gaseous TaFCl2, name: dichlorofluorotantalum; ωB97X-D3(BJ) (remark: a ground state's spin is unsure); harmonic normal-mode frequency no. 1 of 6 counted from the lowest 89 cm^-1; harmonic normal-mode frequency no. 2 of 6 counted from the lowest 108 cm^-1; harmonic normal-mode frequency no. 3 of 6 counted from the lowest 123 cm^-1; harmonic normal-mode frequency no. 4 of 6 counted from the lowest 394 cm^-1; harmonic normal-mode frequency no. 5 of 6 counted from the lowest 419 cm^-1; harmonic normal-mode frequency no. 6 of 6 counted from the lowest 708 cm^-1
pair of neutral Co and Ta atoms in vacuum, lowest state found, impact parameter b = 0, vs. E$_{cm}$; scalar-relativistic CCSD(T) (remark: not checked against measurements; lacks spin-orbit coupling, which matters here; less sure, as one determinant describes the pair poorly); internuclear separation at closest approach for E = 1 eV 1.628 Å
beta-trisilicon tetranitride, Zn-for-Si substitution, q = -2, defect density 1×10²⁰ cm⁻³, without phonon-carrier scattering, orientational average; HSE06 (partly with r²SCAN force constants) + T-matrix and Boltzmann transport (remark: the same calculation in r2SCAN missed its lab check on dopants that give free carriers; may not be converged in the phonon mesh; this method makes the pure crystal's conductivity far too high); LTC at 300 K with the defect modelled solely by its mass difference ΔM 133 W/m·K
InGaZnO$_{4}$ (indium gallium zinc oxide) (space group #10), Cr in an interstitial position, cation-ordered structure, lowest-energy configuration along the migration path; DFT-PBEsol (remark: depends on the cell's size; a rival form or path lies close; the supercell may bias an open shell's anisotropy; not checked against measurements); algebraically smallest eigenvalue of P$_{ij}$, the elastic dipole tensor, in the +3 charge state with E$_{F}$ at the valence-band edge (positive if the crystal expands) 6.9 eV; middle eigenvalue of the elastic dipole tensor, charge state +3, E$_{F}$ at the valence band maximum (positive for lattice expansion) 13.6 eV; largest principal value of the elastic dipole tensor in charge state +3 with the Fermi level at the VBM (positive for lattice expansion) 51.3 eV